Task: estimate the r2SCAN+D3(BJ) result for Ga2GeTe (I-42d).
Answer: mean electron effective mass 0.05 electron masses